First-principles data

InSiS3 [C2/m, no. 12] | rVV10 | avg. distance from In to its 4 NNs 2.652 Å
Ag2In2TeSe3 [C2, no. 5] | HSE06 | avg. distance from In to its 4 NNs 2.657 Å
AlInB2PAs3 [Cm] | r2SCAN | avg. distance from In to its 4 NNs 2.522 Å | avg. distance from Al to its 4 NNs 2.406 Å
Au2In5Sn3 [P1, no. 1] | r2SCAN | avg. distance from In to its 4 NNs 2.970 Å
In2Te5(I) [Cc] | r2SCAN+D3(BJ) | avg. distance from In to its 4 NNs 2.830 Å
ordered In0.75Ga0.25P [Amm2, no. 38] | r2SCAN | avg. distance from In to its 4 NNs 2.548 Å
MgCu2In2S5 [Cm] | HSE06 | avg. distance from In to its 4 NNs 2.479 Å